Calculated properties

crystal, symmetry, theory, r2SCAN gap without SOC [eV]
C10H11AuIN3, P-1, r2SCAN meta-GGA, 2.63
Ag3TaS4, Pmn21, r2SCAN meta-GGA, 1.79